Computed values

| Formula | System | Method | Remark | Transition-state energy (relative to the separated reactants) [eV] | Activation barrier (from the adsorbed state) [eV] | Shift of the transition-state energy by the inhibitor (inhibited less uninhibited surface, each at its best site) [eV] | Reaction energy (from the separated reactants to the adsorbed products) [eV] |
|---|---|---|---|---|---|---|---|
| amorphous HfO₂ with 6.7 OH per 100 Å² of surface | reaction GaCl3 → GaCl2* + Cl* at a full inhibitor layer of (dimethylamino)trimethylsilane (bound by SiMe3(NMe2) + H* → SiC3H9* + C2H7N; 2.5 per nm²), 1.19 nm² supercell | optB88-vdW//r²SCAN+rVV10 | not checked against measurements; one patch of a glass that a learned potential made | -0.49 | 1.32 | 1.03 | -0.50 |